Computed values

Formula  Space group  Case  Method  Result
Sr2WO4  I4/mmm, no. 139  -  GGA-PBEsol  C33 249.4 GPa; C44 53.63 GPa; polycrystalline Poisson's ratio ν (Hill average) 0.302; longitudinal sound velocity vl (polycrystalline) 5.925 km/s; aggregate shear-wave velocity VS 3.155 km/s; Debye temperature from elastic constants 435.9 K
Ti2SnSe6  P-31m, no. 162  at the lattice parameters of Hf2SnSe6  r2SCAN+D3(BJ)  C33 10.05 GPa; C44 5.75 GPa; polycrystalline Poisson's ratio ν (Hill average) 0.233
HfS2  P-3m1  on the lattice of HfSe2  optB88-vdW  C33 3.54 GPa; C44 3.96 GPa; polycrystalline Poisson's ratio ν (Hill average) 0.106
MoAu3  R-3m, no. 166  -  r2SCAN meta-GGA  C33 243.2 GPa; C44 31.29 GPa; polycrystalline Poisson's ratio ν (Hill average) 0.438; longitudinal sound velocity vl (polycrystalline) 3.528 km/s; aggregate shear-wave velocity VS 1.172 km/s; Debye temperature from elastic constants 154.6 K
AgAl2S4  P-42m, no. 111  -  GGA-PBEsol  C33 62.17 GPa; C44 17.91 GPa; polycrystalline Poisson's ratio ν (Hill average) 0.343
LaIrSiP  P4/nmm, no. 129  -  r2SCAN meta-GGA  C33 181.3 GPa; C44 47.76 GPa; polycrystalline Poisson's ratio ν (Hill average) 0.251; longitudinal sound velocity vl (polycrystalline) 5.052 km/s; aggregate shear-wave velocity VS 2.912 km/s; Debye temperature from elastic constants 354.5 K
Mg3BeN2O  P4/mmm, no. 123  -  HSE06 hybrid DFT  C33 340.9 GPa; C44 45.33 GPa; polycrystalline Poisson's ratio ν (Hill average) 0.269; longitudinal sound velocity vl (polycrystalline) 9.007 km/s; aggregate shear-wave velocity VS 5.066 km/s; Debye temperature from elastic constants 774.1 K
Ba2CoAuN  P4/mmm, no. 123  -  GGA-PBEsol  C33 250.4 GPa; C44 19.92 GPa; polycrystalline Poisson's ratio ν (Hill average) 0.301; longitudinal sound velocity vl (polycrystalline) 3.727 km/s; aggregate shear-wave velocity VS 1.987 km/s; Debye temperature from elastic constants 234.3 K
Ru3Ir2Ni2  R-3m  -  GGA-PBEsol  C33 591.5 GPa; C44 149.8 GPa; polycrystalline Poisson's ratio ν (Hill average) 0.263; longitudinal sound velocity vl (polycrystalline) 6.124 km/s; aggregate shear-wave velocity VS 3.473 km/s; Debye temperature from elastic constants 490.4 K
Pb4MgSeTe4  I4/mmm  -  GGA-PBEsol  C33 120.6 GPa; C44 13.95 GPa; median photon energy of the optical transitions 2.095 eV; polycrystalline Poisson's ratio ν (Hill average) 0.255; longitudinal sound velocity vl (polycrystalline) 3.211 km/s; aggregate shear-wave velocity VS 1.840 km/s
K2ScH5  P4/mmm, no. 123  -  DFT-LDA  C33 71.26 GPa; C44 8.37 GPa; polycrystalline Poisson's ratio ν (Hill average) 0.250; longitudinal sound velocity vl (polycrystalline) 4.595 km/s; aggregate shear-wave velocity VS 2.652 km/s; Debye temperature from elastic constants 335.8 K
Nb2NiAl3  R-3m, no. 166  -  HSE06 hybrid DFT  C33 343.9 GPa; C44 117.5 GPa; polycrystalline Poisson's ratio ν (Hill average) 0.216; longitudinal sound velocity vl (polycrystalline) 7.353 km/s; aggregate shear-wave velocity VS 4.426 km/s; Debye temperature from elastic constants 594.5 K